ScAlF6 (#148), temperature: 300 by r2SCAN => c-axis lattice thermal conductivity at room temperature from the Boltzmann transport equation with r2SCAN 6.72 W/m-K
Pt2US4 (I41/a) by r2SCAN => net magnetization 0.29 μ_B/atom
Al2CN (#6) by r2SCAN => modulus of elasticity in shear 92 GPa, modulus of elasticity in tension 235 GPa
Mg5Sc2O8 (I4/mmm) by r2SCAN => net magnetization 0.00 μ_B/atom
LaCuZnP2 (#156), temperature: 900, bands: hse06, carriers: electrons, doping: 19 by perturbation theory (r2SCAN) => optical dielectric constant (AMSET input) 16.0
Sc2TeS2 (#71), temperature: 300, bands: hse06, carriers: electrons, doping: 19 by strained cells' levels (r2SCAN, without spin-orbit coupling) => deformation potential constant E1 for electrons 3.6 eV
Tl2SnSe2 (#166) by r2SCAN+rVV10 => V/N 29.6 Å³ per atom
ThNF (R-3m) by r2SCAN => V/N 15.7 Å³ per atom
K2LiVO4 (P212121) by PBEsol => ρ_calc 2.61 g/cc
Ag2BiZn2GaTe2O12 (#142), temperature: 300 by r2SCAN => largest eigenvalue of κ_lat (r2SCAN, phonon BTE, T = 300 K) 1.57 W/m-K, direction-averaged phonon thermal conductivity of the isotopically pure crystal at room temperature from the Boltzmann transport equation with r2SCAN 1.44 W/m-K, four-phonon contribution to the total scattering rate of heat-carrying phonons at room temperature (BTE, r2SCAN) 13.5 %, Λ at κ_cum/κL = 0.5 (r2SCAN phonon BTE, 300 K) 38.7 nm, κ_lat along the a axis at room temperature from the phonon Boltzmann equation in r2SCAN 1.57 W/m-K, lattice thermal conductivity along the b axis at room temperature (BTE, r2SCAN) 1.57 W/m-K
3R-CuScO2, temperature: 300 by HSE06 => lattice thermal conductivity along the c axis at room temperature (BTE, HSE06) 47.25 W/m-K
Al2SiSe (I-42d) by HSE06 => calculated min. direct gap 1.97 eV